Q: What does LAK ΔSCF on r2SCAN geometries give for an In atom (with a share of the trapped electrons; neighbours O at 2.15, 2.26 and 2.30 Å; nearest metal In at 2.97 Å; 2.27 Å from the defect) at an O vacancy holding one H (charge -1; as H on metal; the missing O was bonded to 2 In and 2 Zn; nearest metals Zn at 2.1 Å, In at 2.2 Å, In at 2.3 Å, Zn at 2.3 Å and Ga at 3.4 Å) in reduced-density amorphous InGaZnO$_{4}$ (ρ = 5.24 g cm⁻³) (remark: not checked against measurements; a learned potential made the glass; it may ionize in a larger cell; metals trap two of the electrons, and in HSE06 such forms are almost never as stable as charge +1; without the cell's charged background, about 0.2 eV higher per unit of positive charge)?
A: The In 3d binding energy relative to the average for indium in the defect-free film is -0.20 eV.